DFT results

PET-MAD-S 1.6 (machine-learned potential) gives Sc$_2$Ge (P4/nmm) a softest optical mode frequency at q = 0 (negative if unstable) of 115.5 1/cm.

DFT-HSE06 gives rhombohedral Sb (R-3m) (+3.38% shear strain between [1-100] and [0001]) a softest optical mode frequency at q = 0 (negative if unstable) of 125.8 1/cm.

GFN1-xTB (tight binding) gives rock-salt PbSe (Fm$\bar{3}$m) (-3.6% uniaxial strain along [111]) a softest optical mode frequency at q = 0 (negative if unstable) of -69.89 1/cm.

PET-OMAD-S+D3(BJ) (machine-learned potential) gives BeSe (P4/nmm) (+1% uniaxial strain along [100], other dimensions held) a softest optical mode frequency at q = 0 (negative if unstable) of 134.4 1/cm.

DFT-r2SCAN gives Ca$_2$AgZn$_2$ (Immm) a softest optical mode frequency at q = 0 (negative if unstable) of 75.12 1/cm, a λ$_{ep}$ of 0.354 and an electron mean free path (EMFP) at room temperature of 9.246 nm.

DFT-r2SCAN gives WMnCrAl (F$\bar{4}$3m) a softest optical mode frequency at q = 0 (negative if unstable) of 192.4 1/cm.

DFT-r2SCAN gives SrLaAg$_2$P$_2$ (P$\bar{3}$m1) a softest optical mode frequency at q = 0 (negative if unstable) of 85.16 1/cm.

DFT (LDA) gives AlS (P63/mmc) (at 3 GPa) a softest optical mode frequency at q = 0 (negative if unstable) of 48.77 1/cm.

DFT-HSE06 predicts that L10 FePt has a softest optical mode frequency at q = 0 (negative if unstable) of 163.5 1/cm.

DFT-r2SCAN gives InAl$_3$N$_3$Sb (P3m1) a softest optical mode frequency at q = 0 (negative if unstable) of 31.17 1/cm.

SG4 predicts that CsInS$_2$ (I$\bar{4}$m2) has a softest optical mode frequency at q = 0 (negative if unstable) of 57.78 1/cm.

DFT-PBEsol predicts that ordered Cd$_{0.4}$Zn$_{0.6}$Se (R3m) has a softest optical mode frequency at q = 0 (negative if unstable) of 26.52 1/cm, a lattice thermal conductivity at room temperature, averaged over x, y and z of 4.629 W/m-K, a lattice contribution to the thermal conductivity normal to the c axis at room temperature of 5.254 W/m-K and a mean κ$_{lat}$ of the monoisotopic crystal at room temperature of 4.747 W/m-K.

DFT-PBEsol gives KBiW$_2$O$_8$ (I$\bar{4}$) (on the lattice of AgBiW2O8) a softest optical mode frequency at q = 0 (negative if unstable) of 47.07 1/cm, an average high-frequency dielectric constant of 4.957, a direction-averaged n(0) of 2.227 and a birefringence (n$_e$ − n$_o$) of -0.061.

r2SCAN+D3(BJ) predicts that LaIrH$_6$ (R$\bar{3}$m) has a softest optical mode frequency at q = 0 (negative if unstable) of 74.68 1/cm, an average high-frequency dielectric constant of 6.233, a direction-averaged n(0) of 2.497 and a birefringence (n$_e$ − n$_o$) of 0.022.

DFT-PBEsol predicts that AgCd$_2$GaSe$_4$ (I$\bar{4}$) has a softest optical mode frequency at q = 0 (negative if unstable) of 36.00 1/cm.

DFT (LDA) predicts that MgAgIn (F$\bar{4}$3m) has a softest optical mode frequency at q = 0 (negative if unstable) of 140.6 1/cm.

r2SCAN+D3(BJ) predicts that β-As2Te3 (R-3m) (+0.8% biaxial strain in the (0001) plane) has a softest optical mode frequency at q = 0 (negative if unstable) of -35.50 1/cm.

DFT-PBEsol gives TiRuAgPt (Pmmm) a softest optical mode frequency at q = 0 (negative if unstable) of 102.1 1/cm.

DFT-PBEsol gives ScO$_2$ (C2/m) (+3% uniaxial strain along [100], other dimensions held) a softest optical mode frequency at q = 0 (negative if unstable) of 192.6 1/cm.

DFT-PBEsol predicts that Sr$_2$Fe$_2$OSe$_2$F$_2$ (I4/mmm) (at 8 GPa) has a softest optical mode frequency at q = 0 (negative if unstable) of 101.7 1/cm.

DFT-r2SCAN predicts that CrB-type CaSi (Cmcm) (-3% uniaxial strain along [100], other dimensions held) has a softest optical mode frequency at q = 0 (negative if unstable) of 164.2 1/cm, a λ$_{ep}$ of 0.238 and an electron mean free path (EMFP) at room temperature of 10.46 nm.

DFT-PBEsol predicts that AlGa$_2$PAs$_2$ (I$\bar{4}$m2) (+2% uniaxial strain along [100]) has a softest optical mode frequency at q = 0 (negative if unstable) of 80.13 1/cm.

DFT-HSE06 predicts that Ag$_2$TeI$_4$ (I4/m) (-0.8% biaxial strain in the (100) plane) has a softest optical mode frequency at q = 0 (negative if unstable) of 31.41 1/cm.

DFT-HSE06 gives D022 MoNi$_3$ (I4/mmm) a softest optical mode frequency at q = 0 (negative if unstable) of 192.6 1/cm.